Calculated properties

formula; symmetry; case; method; remark; result; experimental value
ScAl4N5; Imm2; -; DFT-PBEsol; -; "G_VRH 88.78 GPa; E_VRH 230.0 GPa; Poisson's ratio from the Hill-averaged bulk and shear moduli 0.295; longitudinal wave velocity of the polycrystalline aggregate 9.602 km s⁻¹; transverse sound velocity v_t of the polycrystalline aggregate 5.177 km s⁻¹"; -
Ti4CoGa3 intermetallic; #123; -; PET-OMat-S (machine-learned potential); -; "G_VRH 49.14 GPa; E_VRH 129.7 GPa; C11 173.9 GPa; C12 76.30 GPa; C13 102.9 GPa; C33 168.6 GPa"; -
Cu2In2SSe3; #1; -; PET-OMat-S+D3(BJ) (machine-learned potential); -; "G_VRH 20.73 GPa; E_VRH 56.01 GPa; Poisson's ratio from the Hill-averaged bulk and shear moduli 0.351; longitudinal wave velocity of the polycrystalline aggregate 4.034 km s⁻¹; transverse sound velocity v_t of the polycrystalline aggregate 1.933 km s⁻¹; Debye temperature (elastic) 226.2 K"; -
Ba2IKO6; #225; -; DFT (LDA); -; "G_VRH 45.77 GPa; E_VRH 118.7 GPa; C11 216.9 GPa; C12 37.75 GPa; C44 28.17 GPa"; -
MgSe2Te2Zn3; #156; -; PET-OMat-S (machine-learned potential); -; "G_VRH 15.88 GPa; E_VRH 42.49 GPa; C11 67.55 GPa; C12 32.65 GPa; C13 26.94 GPa; C33 86.48 GPa"; -
BaMgBi2 intermetallic; #139; -; SevenNet-0 (machine-learned potential); -; "G_VRH 11.26 GPa; E_VRH 28.86 GPa; C11 43.18 GPa; C12 20.58 GPa; C13 12.88 GPa; C33 27.66 GPa"; -
Zr2Ir2SnAl intermetallic; #187; -; PET-OMAD-S (machine-learned potential); -; "G_VRH 37.49 GPa; E_VRH 104.4 GPa; C11 270.7 GPa; C12 171.8 GPa; C13 122.8 GPa; C33 165.4 GPa"; -
IrSn4; P3121; -; PET-OMat-S (machine-learned potential); -; "G_VRH 31.58 GPa; E_VRH 82.64 GPa; C11 104.9 GPa; C12 52.48 GPa; C13 52.11 GPa; C33 125.4 GPa"; -
O3SiZn; #155; -; SevenNet-l3i5 (machine-learned potential); -; "G_VRH 70.79 GPa; E_VRH 190.2 GPa; C11 302.7 GPa; C12 197.4 GPa; C13 103.4 GPa; C33 405.0 GPa"; -
alpha-CTa2; -; -; SevenNet-l3i5 (machine-learned potential); -; "G_VRH 95.59 GPa; E_VRH 255.2 GPa; C11 374.9 GPa; C12 168.6 GPa; C13 198.6 GPa; C33 452.5 GPa"; -
Ge3HfO14Y4; #166; -; SevenNet-0+D3(BJ) (machine-learned potential); -; "G_VRH 91.52 GPa; E_VRH 236.6 GPa; C11 312.6 GPa; C12 128.4 GPa; C13 140.9 GPa; C33 269.4 GPa"; -
Cu3Se2Te2V; #119; -; MACE-MPA-0 (machine-learned potential); -; "G_VRH 19.43 GPa; E_VRH 47.42 GPa; maximum zone-centre phonon frequency ω_max of the modelled cell 315.6 cm⁻¹; energy relative to the ordered Cmm2 structure 5.442 meV/atom; Poisson's ratio from the Hill-averaged bulk and shear moduli 0.220; longitudinal wave velocity of the polycrystalline aggregate 3.124 km s⁻¹"; -
CoPt3; P4/mmm; -; PET-OMat-S (machine-learned potential); -; "G_VRH 79.13 GPa; E_VRH 210.1 GPa; C11 374.5 GPa; C12 102.1 GPa; C13 153.8 GPa; C33 263.9 GPa"; -
AuHgGa2 intermetallic; #63; -; PET-OMat-S (machine-learned potential); -; "G_VRH 6.14 GPa; E_VRH 17.77 GPa; Poisson's ratio from the Hill-averaged bulk and shear moduli 0.446; longitudinal wave velocity of the polycrystalline aggregate 2.428 km s⁻¹; transverse sound velocity v_t of the polycrystalline aggregate 0.755 km s⁻¹; Debye temperature (elastic) 93.28 K"; -
silver cadmium gallium telluride AgCd2GaTe4; #6; -; DFT-PBEsol; -; "G_VRH 13.08 GPa; E_VRH 35.63 GPa; Poisson's ratio from the Hill-averaged bulk and shear moduli 0.362; longitudinal wave velocity of the polycrystalline aggregate 3.206 km s⁻¹; transverse sound velocity v_t of the polycrystalline aggregate 1.489 km s⁻¹; Debye temperature (elastic) 157.1 K"; -
cadmium tin sulfide Cd2SnS3; #164; -; MACE-MPA-0 (machine-learned potential); -; "G_VRH 24.77 GPa; E_VRH 66.19 GPa; C11 94.67 GPa; C12 50.03 GPa; C13 54.01 GPa; C33 101.1 GPa"; -
AlB3Ga4P8; #25; -; PET-OMat-S (machine-learned potential); -; "G_VRH 63.71 GPa; E_VRH 157.5 GPa; Poisson's ratio from the Hill-averaged bulk and shear moduli 0.236; theoretical Vickers hardness (H_v, empirical model) 9.620 GPa; longitudinal wave velocity of the polycrystalline aggregate 7.207 km s⁻¹; transverse sound velocity v_t of the polycrystalline aggregate 4.236 km s⁻¹"; -
Hf3Zr3AgSb2; P-62m; -; PET-OMat-S (machine-learned potential); -; "G_VRH 43.42 GPa; E_VRH 115.5 GPa; C11 190.0 GPa; C12 76.61 GPa; C13 102.3 GPa; C33 112.4 GPa"; -
cesium rubidium palladium carbide CsRbPdC2; #156; -; DFT-PBEsol; -; "G_VRH 13.44 GPa; E_VRH 35.58 GPa; C11 33.54 GPa; C12 17.81 GPa; C13 11.13 GPa"; -
scandium vanadium boride ScV2B6; #194; -; PET-OMat-S (machine-learned potential); -; "G_VRH 226.0 GPa; E_VRH 517.1 GPa; maximum zone-centre phonon frequency ω_max of the modelled cell 936.7 cm⁻¹; E_rel (reference: P6/mmm ordering, 50% unlike pairs) -3.536 meV/atom; Poisson's ratio from the Hill-averaged bulk and shear moduli 0.144; longitudinal wave velocity of the polycrystalline aggregate 10.86 km s⁻¹"; -
copper indium telluride CuInTe2; #122; -; optB88-vdW; -; "G_VRH 17.53 GPa; E_VRH 46.33 GPa; C11 58.38 GPa; C12 36.42 GPa; C13 35.57 GPa; C33 57.45 GPa"; Young's modulus 64 GPa (chalcopyrite, ultrasound)
Pt4CuAl3 intermetallic; #10; using the Ag4CuAl3 cell parameters; SevenNet-0 (machine-learned potential); -; "G_VRH 6.60 GPa; E_VRH 19.38 GPa; Poisson's ratio from the Hill-averaged bulk and shear moduli 0.467; longitudinal wave velocity of the polycrystalline aggregate 3.010 km s⁻¹; transverse sound velocity v_t of the polycrystalline aggregate 0.748 km s⁻¹; Debye temperature (elastic) 100.3 K"; -
scandium chromium nitride Sc3CrN4; #13; -; PET-OMat-S (machine-learned potential); not the ground state; "G_VRH 148.3 GPa; E_VRH 360.5 GPa; Poisson's ratio from the Hill-averaged bulk and shear moduli 0.215; longitudinal wave velocity of the polycrystalline aggregate 9.349 km s⁻¹; transverse sound velocity v_t of the polycrystalline aggregate 5.631 km s⁻¹; Debye temperature (elastic) 839.2 K"; -
Ru2RhCo4Ni; P4/mmm; -; rVV10; doubtful; "G_VRH 123.8 GPa; E_VRH 312.8 GPa; C11 333.0 GPa; C12 149.2 GPa; C13 172.0 GPa; C33 328.0 GPa"; -